First-principles data

Formula & System & Functional & Remark & Result \\
\hline
amorphous oxide of In and Zn in the atomic ratio 1:3 & Zn atom (bonded to 4 O; 3.77 Å from the defect) at an O vacancy (charge +2; the missing O was bonded to 1 In and 3 Zn; nearest metals Zn at 2.1 Å, Zn at 2.1 Å, In at 2.5 Å, Zn at 2.8 Å and In at 3.3 Å) & DFT (r2SCAN) & such values missed their lab check; a learned potential made the glass & nuclear quadrupole coupling constant C_Q of ⁶⁷Zn -25.6 MHz; electric field gradient asymmetry parameter 0.89 \\
amorphous oxide of In and Zn in the atomic ratio 2:1 & Zn atom (bonded to 4 O; 3.88 Å from the defect) at interstitial H (charge -1; as H on metal; nearest metals In at 1.9 Å, In at 2.0 Å, In at 2.2 Å, In at 3.0 Å and Zn at 3.3 Å) & LAK on r²SCAN geometries & such values missed their lab check; a learned potential made the glass; usually not the lowest form at this charge; includes a lasting rearrangement of the glass & nuclear quadrupole coupling constant C_Q of ⁶⁷Zn 33.0 MHz \\
amorphous oxide of In and Zn in the atomic ratio 1:5 & Zn atom (bonded to 4 O; 3.11 Å from the defect) at two interstitial H from a split H2 (charge 0; as one H on metal and a hydroxyl; the metals nearest to either H are Zn at 1.7 Å, Zn at 1.7 Å, Zn at 2.3 Å, Zn at 2.4 Å and Zn at 2.6 Å) & LAK on r²SCAN geometries & such values missed their lab check; a learned potential made the glass & nuclear quadrupole coupling constant C_Q of ⁶⁷Zn 21.6 MHz \\
amorphous oxide of Ga and Zn in the atomic ratio 1:1 & Zn atom (bonded to 4 O; 2.86 Å from the defect) at interstitial H (charge +1; as a hydroxyl; nearest metals Zn at 2.2 Å, Zn at 2.5 Å, Ga at 2.7 Å, Zn at 2.7 Å and Ga at 2.8 Å) & HSE06 on r²SCAN geometries & such values missed their lab check; a learned potential made the glass; includes a lasting rearrangement of the glass & nuclear quadrupole coupling constant C_Q of ⁶⁷Zn 18.6 MHz \\
amorphous oxide of Ga and Zn in the atomic ratio 1:5 & Zn atom (bonded to 4 O at 1.87 to 2.04 Å), pristine structure from quench run 5 & r²SCAN with semicore states & such values missed their lab check; a learned potential made the glass & nuclear quadrupole coupling constant C_Q of ⁶⁷Zn 27.8 MHz \\
amorphous oxide of In and Zn in the atomic ratio 1:2 & Zn atom (bonded to 4 O; 2.99 Å from the defect) at an O vacancy holding two H (charge 0; as two H on metals; the missing O was bonded to 1 In and 3 Zn; nearest metals Zn at 1.8 Å, In at 1.8 Å, Zn at 2.2 Å, Zn at 2.7 Å and In at 3.2 Å) & HSE06 on r²SCAN geometries & such values missed their lab check; a learned potential made the glass & nuclear quadrupole coupling constant C_Q of ⁶⁷Zn -13.4 MHz \\
amorphous oxide of In and Zn in the atomic ratio 1:1 & Zn atom (with a share of the trapped electrons; neighbours O at 1.89, 2.02 and 2.09 Å; nearest metal In at 2.63 Å; 2.06 Å from the defect) at an O vacancy with one H 2.0 Å away (charge -1; as H on metal; the missing O was bonded to 1 In and 3 Zn; the metals nearest to the vacant site are In at 1.6 Å, Zn at 1.9 Å, Zn at 2.1 Å, Zn at 2.6 Å and Zn at 3.3 Å) & HSE06 on r²SCAN geometries & such values missed their lab check; a learned potential made the glass; it may ionize in a larger cell; metals trap two of the electrons, and in HSE06 such forms are almost never as stable as charge +1 & nuclear quadrupole coupling constant C_Q of ⁶⁷Zn -23.6 MHz; electric field gradient asymmetry parameter 0.28 \\
amorphous Ga-Zn oxide (Ga:Zn = 2:1) & Zn atom (bonded to 4 O; 3.51 Å from the defect) at interstitial H (charge -1; as H on metal; nearest metals Ga at 1.5 Å, Ga at 3.3 Å, Zn at 3.3 Å, Ga at 3.3 Å and Ga at 3.4 Å) & LAK on r²SCAN geometries & such values missed their lab check; a learned potential made the glass; usually not the lowest form at this charge; includes a lasting rearrangement of the glass & nuclear quadrupole coupling constant C_Q of ⁶⁷Zn 31.1 MHz \\
amorphous In-Ga-Zn oxide (In:Ga:Zn = 10:1:1) & Zn atom (bonded to 5 O; to 4 O without the defect; 3.51 Å from the defect) at an O vacancy holding one H (charge -1; as H on metal; the missing O was bonded to 2 In and 1 Ga; nearest metals In at 1.6 Å, In at 2.1 Å, Ga at 2.4 Å, Zn at 3.6 Å and In at 3.9 Å) & DFT (r2SCAN) & such values missed their lab check; a learned potential made the glass; it may ionize in a larger cell; metals trap two of the electrons, and in HSE06 such forms are almost never as stable as charge +1 & nuclear quadrupole coupling constant C_Q of ⁶⁷Zn 16.7 MHz; electric field gradient asymmetry parameter 0.76 \\
amorphous Ga-Zn oxide (Ga:Zn = 1:2) & Zn atom (with a share of the trapped electrons; neighbours O at 1.86 and 2.18 Å; nearest metal Ga at 2.42 Å; 2.61 Å from the defect) at interstitial H (charge -1; as a hydroxyl; nearest metals Ga at 2.5 Å, Zn at 2.6 Å, Zn at 2.7 Å, Zn at 2.8 Å and Ga at 2.8 Å) & DFT (r2SCAN) & such values missed their lab check; a learned potential made the glass; metals trap two of the electrons, and in HSE06 such forms are almost never as stable as charge +1 & nuclear quadrupole coupling constant C_Q of ⁶⁷Zn -46.6 MHz; electric field gradient asymmetry parameter 0.78 \\
amorphous In-Ga-Zn oxide (In:Ga:Zn = 2:1:3) & Zn atom (bonded to 3 O and 1 H; to 4 O without the defect; 1.72 Å from the defect) at an O vacancy holding one H (charge +1; as H on metal; the missing O was bonded to 1 Ga and 3 Zn; nearest metals Zn at 1.8 Å, Zn at 2.0 Å, Zn at 2.3 Å, Ga at 2.9 Å and Zn at 3.4 Å) & LAK on r²SCAN geometries & such values missed their lab check; a learned potential made the glass & nuclear quadrupole coupling constant C_Q of ⁶⁷Zn -9.3 MHz \\
amorphous indium gallium zinc oxide with an atomic ratio of In:Ga:Zn = 1:4:1 & Zn atom (neighbours O at 1.90, 2.05, 2.07 and 2.39 Å; H at 1.64 Å; nearest metal Ga at 2.79 Å; 1.64 Å from the defect) at an O vacancy holding one H (charge -1; as H on metal; the missing O was bonded to 3 Ga and 1 Zn; nearest metals Ga at 1.5 Å, Ga at 1.8 Å, Zn at 2.2 Å, Ga at 2.4 Å and Zn at 3.4 Å) & LAK on r²SCAN geometries & such values missed their lab check; a learned potential made the glass; it may ionize in a larger cell; metals trap two of the electrons, and in HSE06 such forms are almost never as stable as charge +1 & nuclear quadrupole coupling constant C_Q of ⁶⁷Zn -22.1 MHz; electric field gradient asymmetry parameter 0.60 \\
amorphous InGaZnO$_4$ quenched at 3 K/ps & Zn atom (bonded to 4 O at 1.89 to 2.11 Å), pristine structure from quench run 6 & LAK on r²SCAN geometries & such values missed their lab check; a learned potential made the glass; the sign means little, as η is near 1 & nuclear quadrupole coupling constant C_Q of ⁶⁷Zn -27.5 MHz \\
amorphous indium gallium zinc oxide with an atomic ratio of In:Ga:Zn = 1:3:6 & Zn atom (bonded to 4 O; 3.70 Å from the defect) at interstitial H (charge +1; as a hydroxyl; nearest metals Zn at 2.5 Å, Zn at 2.5 Å, Zn at 2.6 Å, Ga at 3.1 Å and In at 3.6 Å) & LAK on r²SCAN geometries & such values missed their lab check; a learned potential made the glass; includes a lasting rearrangement of the glass & nuclear quadrupole coupling constant C_Q of ⁶⁷Zn 29.2 MHz \\
amorphous indium gallium zinc oxide with an atomic ratio of In:Ga:Zn = 3:1:2 & Zn atom (neighbours O at 1.95, 1.95 and 2.03 Å; H at 1.66 Å; nearest metal Ga at 2.90 Å; 1.66 Å from the defect) at an O vacancy holding two H (charge 0; as two H on metals; the missing O was bonded to 1 In and 2 Zn; nearest metals Zn at 2.0 Å, In at 2.0 Å, Zn at 2.3 Å, In at 3.2 Å and Ga at 3.5 Å) & DFT (r2SCAN) & such values missed their lab check; a learned potential made the glass & nuclear quadrupole coupling constant C_Q of ⁶⁷Zn 10.6 MHz; electric field gradient asymmetry parameter 0.70 \\
amorphous indium gallium zinc oxide with an atomic ratio of In:Ga:Zn = 5:1:6 & Zn atom (bonded to 5 O at 1.98 to 2.47 Å), pristine structure from quench run 6 & r²SCAN with semicore states & such values missed their lab check; a learned potential made the glass & nuclear quadrupole coupling constant C_Q of ⁶⁷Zn -23.5 MHz \\